With r²SCAN+rVV10, we obtain for HPO3 [P21/c] a minimum H–O interatomic distance of 1.03 angstrom and a minimum P–O interatomic distance of 1.47 angstrom.

Calculations on As1 Co1 In1 [Pmn2₁] with r2SCAN meta-GGA yield an orbital-resolved DOS at EF for Co 3d (eV⁻¹ per Co atom) of 0.69, an orbital-resolved DOS at EF for In 5s (eV⁻¹ per In atom) of 0.032, an orbital-resolved DOS at EF for In 5p (eV⁻¹ per In atom) of 0.20, an orbital-resolved DOS at EF for As 4s (eV⁻¹ per As atom) of 0.039 and an orbital-resolved DOS at EF for As 4p (eV⁻¹ per As atom) of 0.16.

Calculations on C₁₂H₂₄Cl₂CuMn₂N₄O₈ [P1̄] with r²SCAN+rVV10 shifted to the HSE06 gap yield a refractive index in the long-wavelength limit of 1.60, an electronic dielectric constant of 2.57, a n at 589 nm of 1.62, a long-wavelength Δn of 0.100, a Δn at 589 nm of 0.107 and an Abbe value of 58.

With r²SCAN+rVV10, we obtain for C₁₇H₁₈N₂O [P1̄] a formation energy per atom of -0.06 eV/atom.

Calculations on Ge1 Sn2 Y1 [P4/mmm] with r2SCAN meta-GGA yield an average net Bader charge per Y atom of 1.60 e, an average net Bader charge per Sn atom of -0.41 e and an average net Bader charge per Ge atom of -0.77 e.

Calculations on Fe1 Mo1 Ta4 [P4/mmm] with r2SCAN meta-GGA yield a maximum spin moment within an atomic sphere of 1.64 μ_B.

Calculations on C₁₆H₁₂CoN₂O₆ [P2₁/c] with r²SCAN+rVV10 shifted to the HSE06 gap yield a refractive index in the long-wavelength limit of 1.74, an electronic dielectric constant of 3.04, a n at 589 nm of 1.78, a long-wavelength Δn of 0.470, a Δn at 589 nm of 0.516 and an Abbe value of 28.

With r2SCAN meta-GGA, we obtain for B1 S5 Ta4 [C2/m] a formation energy per atom of -1.15 eV/atom.

With HSE06 hybrid DFT, we obtain for GeVO4 [Cmmm] a largest magnitude of the magnetisation integrated over one V-centred atomic sphere of 0.79 μ_B.

With r²SCAN+U, we obtain for O6 Ti1 V1 Y2 [P2₁/c] a valence-band separation Ev1 − Ev2 within the VBM spin channel of 0.01 eV.

Calculations on Au1 Hf1 Ti1 [P4/nmm] with r2SCAN meta-GGA yield an orbital-resolved DOS at EF for Hf 5d (eV⁻¹ per Hf atom) of 0.47, an orbital-resolved DOS at EF for Ti 3d (eV⁻¹ per Ti atom) of 0.75 and an orbital-resolved DOS at EF for Au 5d (eV⁻¹ per Au atom) of 0.045.

With HSE06 hybrid DFT, we obtain for Br2 Cs2 I4 V1 [P1̄] a computed Eg^dir of 1.11 eV.

With r²SCAN shifted to the HSE06 gap, we obtain for F6 Ge1 Zn1 [Fm3̄m] a refractive index in the long-wavelength limit of 1.40, an electronic dielectric constant of 1.97, a n at 589 nm of 1.41, an Abbe value of 93, a threshold energy for direct absorption of 1 per micrometer of 7.71 eV and a computed E_onset − Eg of 0.77 eV.

Calculations on Pt4 Ti3 [R3̄] with r2SCAN meta-GGA yield a 3d-projected electron count per Ti site in the occupied bands of 2.8, a mean energy of the filled titanium 3d states measured from the Fermi level of -2.71 eV, a 5d-projected electron count per Pt site in the occupied bands of 8.9 and a mean energy of the filled platinum 5d states measured from the Fermi level of -4.08 eV.

With r2SCAN meta-GGA, we obtain for Mg1 Ni2 Ti1 [P4/mmm] a bare intraband plasma frequency ħω_p of 5.32 eV, a lowest plasmon energy of 14.02 eV, a percentage of solar radiation absorbed by an opaque slab of 44 %, a fraction of daylight transmitted by a 10-nm-thick film of 29 %, a hyperbolic window width of 0.00 eV and an interband ε2 averaged over 800–2500 nm of 22.

Calculations on Ti₅Si₂C₃ MAX phase with r2SCAN meta-GGA yield a B0 of 185 GPa.

With r2SCAN meta-GGA, we obtain for Ir4 Li1 Si3 Th2 [P4̄m2] a density of states at the Fermi energy of 0.55 per eV per atom.

With r2SCAN meta-GGA, we obtain for Cr1 Mn4 Ta1 [F4̄3m] a mean Ta Bader volume of 16.6 Å³, a mean Cr Bader volume of 12.9 Å³ and a mean Mn Bader volume of 13.2 Å³.

With r2SCAN meta-GGA, we obtain for Ca1 Ni1 Sb2 [P4/nmm] a ρ_calc of 6.07 g/cm3.

With r2SCAN meta-GGA, we obtain for 99Ru Mössbauer spectroscopy of 6H-BaRuO₃ [P6₃/mmc] a mean IS (vs. metallic Ru) of -0.33 mm/s.

Calculations on Al5 Si1 [Cmmm] with r2SCAN meta-GGA yield an Al–Al nearest-neighbor distance of 2.78 angstrom and a minimum Al–Si interatomic distance of 2.79 angstrom.

With r2SCAN meta-GGA, we obtain for CaRu₄Sb₁₂ skutterudite a B0 of 101 GPa.

With r²SCAN+rVV10, we obtain for Bi1 Pr1 S4 Tl2 [P2/m] a CBM effective mass of 0.26 m0.

With r²SCAN+U+rVV10, we obtain for V(C₄O₄)F·2H₂O [P2₁/c] an elastic stiffness constant C11 of 117 GPa, an elastic stiffness constant C12 of 15.4 GPa, an elastic stiffness constant C13 of 31.0 GPa, an elastic stiffness constant C22 of 60.5 GPa, an elastic stiffness constant C23 of 9.1 GPa and an elastic stiffness constant C33 of 149 GPa.

Calculations on Eu3 H12 Ir2 [P3̄m1] with r2SCAN meta-GGA yield a DOS effective mass md* of the conduction band of 1.9 m0, an electron effective density of states (Nc) at 300 K of 6.4e+19 cm^-3, a splitting between the lowest CB and the next like-spin CB of 0.56 eV, a separation between Ec↑ and Ec↓ of 0.26 eV, a density of states effective mass of holes of 49 m0 and an effective density of states at the valence band edge at 300 K of 8.6e+21 cm^-3.

Calculations on Hf3 Se8 Zr1 [R3̄m] with r²SCAN + SOC yield a SO split-off energy of 0.51 eV, a valence-band spin splitting of 0.00 meV, a valence-band linear Rashba/Dresselhaus spin-splitting coefficient of 0.00 eV Å, a conduction-band spin splitting of 0.00 meV and a spin-splitting strength α in the conduction band of 0.00 eV Å.

Calculations on C2 Sc1 Te2 Y3 [P3m1] with r2SCAN meta-GGA yield an orbital-resolved DOS at EF for Y 4d (eV⁻¹ per Y atom) of 0.16, an orbital-resolved DOS at EF for Sc 3d (eV⁻¹ per Sc atom) of 0.14, an orbital-resolved DOS at EF for C 2p (eV⁻¹ per C atom) of 0.038, an orbital-resolved DOS at EF for Te 5s (eV⁻¹ per Te atom) of 0.001 and an orbital-resolved DOS at EF for Te 5p (eV⁻¹ per Te atom) of 0.11.

With r2SCAN meta-GGA, we obtain for Cu1 Gd1 Ru1 [Imma] a real part of the dielectric constant at a wavelength of 633 nm of -1.4 and an ε″(633 nm) of 27.

Calculations on Cs2NaUOF5 [I4mm] with r²SCAN+U yield a cesium electric field gradient (Vzz) of -4.49 ×10²¹ V/m², a Cs-site field-gradient asymmetry parameter of 0.18, a magnitude of the Cs quadrupole coupling constant of 0.372 MHz, a highest nuclear quadrupole resonance frequency of cesium of 0.079 MHz, a sodium electric field gradient (Vzz) of -0.042 ×10²¹ V/m² and a Na-site field-gradient asymmetry parameter of 0.62.

With r2SCAN meta-GGA, we obtain for Co1 Fe3 Sc2 [R3̄m] a mean Sc Bader volume of 11.1 Å³, a mean Fe Bader volume of 16.0 Å³ and a mean Co Bader volume of 16.6 Å³.

With r2SCAN meta-GGA, we obtain for Lu1 O6 Sb1 Sr2 [R3̄] a 5p-projected electron count per Sb site in the occupied bands of 1.1, an occupied Sb 5p band center relative to the valence band maximum of -4.27 eV, a 2p-projected electron count per O site in the occupied bands of 5.1 and an occupied O 2p band center relative to the valence band maximum of -1.86 eV.

With r2SCAN meta-GGA, we obtain for Hf1 Mn1 Mo1 [Imma] a computed band-gap energy of 0.00 eV.